compound; space group; system; method; remark; result
WV2C; Cmcm; -; MACE-MPA-0 (machine-learned potential); -; energy of formation -0.2 eV per atom
TiAl2; I41/amd; -2.4% biaxial strain in the (100) plane; DFT (r2SCAN); -; "density of states within about 0.4 eV of the Fermi level 0.402 states/eV per atom; energy relative to the unstrained cell 14.97 meV/atom; mean in-plane stress, positive in tension -6.437 GPa"
hexagonal HfSiC2; P63mc, hexagonal; -; DFT-LDA; doubtful: it includes the strain energy of another functional's geometry; energy of formation 0.0 eV per atom
triclinic C5H10N10S2; P-1, triclinic; -; HSE06+D3(BJ); -; bulk modulus 8 GPa
Cu3AgGa2Al2Te8; C2; +1.6% biaxial strain in the (001) plane, other dimensions held; hybrid DFT (HSE06); -; "theoretical smallest direct gap 0.868 eV; energy relative to the unstrained cell 7.573 meV/atom; mean in-plane stress, positive in tension 1.676 GPa"
tetragonal CoPt5Zn4; P4/mmm, tetragonal; -0.5% isotropic strain within the (001) plane; SevenNet-0 (machine-learned potential); -; "energy relative to the unstrained cell 0.330 meV/atom; mean in-plane stress, positive in tension -0.743 GPa"
AgCo4Ni3; P3m1; -2.25% biaxial strain in the (0001) plane; BEEF-vdW; -; net moment 1.1 μB per atom
chalcopyrite cadmium silicon diarsenide; -; -2% [001] uniaxial strain; DFT (PBEsol); -; volume 24 Å³ per atom